hydroxylated m-ZrO₂(-111) at a bridging OH coverage of 4.5 nm⁻², Hf atom (bonded to 3 N and 2 C, and to 2 O of the surface) of intact adsorbed HfCp(NMe2)3, coverage 0.75 per nm² by r²SCAN+rVV10 (remark: partly dissociated, with a bond stretched by over 18%; at best metastable, as a reacted form is lower; a bond of the surface opens) → shortest bond length Hf-N 2.11 Å, longest bond length Hf-N 2.23 Å, shortest bond length Hf-C 2.58 Å, longest bond length Hf-C 2.83 Å, shortest bond length Hf-O (to the surface) 2.09 Å, longest bond length Hf-O (to the surface) 2.34 Å
clean hexagonal La₂O₃(0001), Hf atom (bonded to 3 N and 5 C, and to O of the surface) of intact adsorbed HfCp(NMe2)3, coverage 0.83 per nm² by r²SCAN+rVV10 → shortest bond length Hf-N 2.17 Å, longest bond length Hf-N 2.18 Å, shortest bond length Hf-C 2.63 Å, longest bond length Hf-C 2.67 Å, bond length Hf-O (to the surface) 2.06 Å, height above the adsorbate-free surface's top heavy atom 2.5 Å